Computed values

Task: estimate the r2SCAN+rVV10 result for Al (100) deposited on Li (100).
Answer: work of separation 1.77 J/m², shortest distance across 2.76 Å and contact potential 1.31 eV

Task: estimate the r2SCAN+rVV10 with HSE06 band edges result for Rh (100) deposited on YTaO₄ (001) (remark: this method failed a lab check: a barrier's change between two metals on one substrate).
Answer: electron barrier 1.68 eV and hole barrier 3.95 eV

Task: estimate the r2SCAN+rVV10 result for K(110) on TaN(110) (rock salt structure).
Answer: spacing 2.11 Å

Task: estimate the r2SCAN+rVV10 with HSE06 band edges result for 1L-ZrS₂/1L-PtTeS.
Answer: electron barrier from the lower sheet into the upper 0.254 eV

Task: estimate the r2SCAN+rVV10 with HSE06 band edges result for single-layer MoS₂ on a Ta₂Se electrode (remark: this method failed a lab check: a barrier's change between two contacts, against spectra).
Answer: electron barrier 0.167 eV and hole barrier 1.91 eV

Q: What does r2SCAN+rVV10 with HSE06 band edges give for the LaYO₃ (001)/LuNiSb (110) heterojunction?
A: The valence offset (film less substrate) is -3.05 eV and the conduction offset (film less substrate) is 2.96 eV.

Q: What does r²SCAN give for an amorphous SiO₂/HfO₂ stack with an oxide layer whose cations are 50% beryllium and 50% neodymium (remark: a learned potential made the glass)?
A: The threshold shift is -0.224 V, the added thickness is 1.89 Å and the energy per cation from its crystalline oxide is -0.080 eV.

Task: estimate the a dielectric-dependent hybrid+SOC result for Sr0.5Ca0.5TiO3/Ba0.5Pb0.5Zr0.25Ti0.75O3 on GdScO3(001) (remark: this method failed a lab check: barrier for electrons).
Answer: electron barrier from the first layer into the second -0.305 eV

Q: What does r²SCAN give for PbSn/a-HfO₂ (remark: a learned potential made the glass; this method failed a lab check: effective work function on HfO₂)?
A: The effective work function is 4.12 eV.

Q: What does r2SCAN+rVV10 with HSE06 band edges give for the cubic PbTiO₃ (100)/Ba₂ZnO₃ (001) heterojunction?
A: The valence offset (film less substrate) is -0.125 eV and the conduction offset (film less substrate) is -1.89 eV.

Q: What does r2SCAN+rVV10 give for Ag (111) deposited on MgAl₂Se₄ (0001)?
A: The shortest distance across is 3.07 Å and the interface dipole is 0.777 eV.

Q: What does r²SCAN give for the (010) HfRb₂S₃ surface [Pnma, No. 62]?
A: The semilocal ionisation energy is 4.11 eV and the semilocal electron affinity is 1.71 eV.

Q: What does r2SCAN+rVV10 give for ScB₁₂ (111) deposited on Ru (0001)?
A: The work of separation is 6.20 J/m², the shortest distance across is 2.14 Å and the contact potential is 0.995 eV.

Q: What does r2SCAN+rVV10 give for MgCl₂ (0001) deposited on GeSb₂Te₄ (0001), fit 2?
A: The work of separation is 0.172 J/m², the shortest distance across is 3.66 Å and the interface dipole is -0.0332 eV.

Task: estimate the r2SCAN+rVV10 result for Ta₄N₅ (001) deposited on KCl (100) (remark: this method failed a lab check: work of separation).
Answer: work of separation 0.552 J/m²

Task: estimate the r²SCAN result for AlCu/a-SiO₂ (remark: a learned potential made the glass).
Answer: effective work function 4.12 eV, work function of the parted electrode 4.36 eV and unrelaxed work of separation 0.535 J/m²